Calculated properties

1. interstitial O2 in amorphous InGaZnO_x (In:Ga:Zn = 2:1:1), adjacent to a void, where the 0 charge state is a spin-triplet O2 molecule with one O coordinated to In at 2.43 Å and the other to no cation, EF at the conduction band edge, with respect to gaseous O2: DD-PBE0 (remark: a learned potential made the glass; not checked against measurements, and a related check on crystals missed; without dispersion; one site in one model) formation energy (charge 0) 1.15 eV, formation energy (charge -1) -0.07 eV, formation energy (charge -2) -0.68 eV
2. isolated system of one neutral beryllium atom and one neutral silver atom, lowest potential curve found, separated-atom asymptote set to zero: scalar-relativistic MP2 (remark: not checked against measurements) interaction energy (0.4 Å apart) 757.0 eV, interaction energy (0.45 Å apart) 548.6 eV, interaction energy (0.5 Å apart) 408.8 eV, interaction energy (0.6 Å apart) 241.3 eV, interaction energy (0.7 Å apart) 147.3 eV, interaction energy (0.8 Å apart) 89.03 eV